crystal & case & method & mean length of the stretching bonds [Å] \\
\hline
α-cristobalite SiO2(101) with 4.9 single silanols per nm² & band of the Si-O stretch of OH bonded to Si (mixed with the bend of OH bonded to Si; motion of the slab's own bonds; the higher in wavenumber of 2 such; one mode per cell) at the reacting site before the step O-SiMe3* + SiH(NMe2)3 → O-SiH(NMe2)2* + SiMe3(NMe2) (earlier: SiMe3(NMe2) binds at O-H and loses NMe2 as HNMe2), 1.6 nm² cell & rev-vdW-DF2 & 1.645 \\